DFT results

HSE06 gives the vacancy-Sr pair (VO–SrHf) in polar orthorhombic hafnium oxide (space group No. 29) (q = +1, S = 1/2, 3-fold coordinated O site with a mean Hf–O distance of 2.10 Å, approximate C1 symmetry) (remark: this charge is never the stable one; the electron may be partly the host's own) a net spin on all the Hf atoms of -0.03 electrons, a net spin on all the O atoms of 1.02 electrons and a net spin on all the Sr atoms of 0.01 electrons.